Calculated properties

r²SCAN predicts that an In atom (bonded to 5 O; 3.99 Å from the defect) at an O vacancy holding one H (charge +1; as H on metal; the missing O was bonded to 1 Ga and 3 Zn; nearest metals Ga at 1.7 Å, Zn at 2.0 Å, Zn at 2.3 Å, Zn at 2.6 Å and Ga at 3.8 Å) in amorphous InGaZnO4 of low density (4.75 g/cm³) (remark: not checked against measurements; a learned potential made the glass; without the cell's charged background, about 0.2 eV higher per unit of positive charge; with the core hole its sign may differ) has an initial-state In 1s core-level binding energy shift relative to the In average in the defect-free film of 0.00 eV and an initial-state In 1s core-level binding energy shift relative to the same atom in the defect-free structure of 0.09 eV.